## monoclinic Bi7 Ru1 S48 Sb24 (Cm)
r2SCAN+rVV10 results
maximum on-site magnetic moment: 3.12 Bohr magnetons
saturation magnetic polarisation Js: 0.00 T
lowest energy among non-FM spin configurations, referenced to FM: -5 meV per magnetic atom

## α″-Fe₈N
DFT-r2SCAN results
maximum on-site magnetic moment: 3.02 Bohr magnetons
saturation magnetic polarisation Js: 2.43 T
magnitude of the spin polarisation of the Fermi-level density of states: 39 %
experiment: ordered moment 2.8 μB (α'', powder, for Fe, 298 K, average over Fe sites, approximate, neutron diffraction), saturation magnetisation 2.3 T (α'', 4.2 K)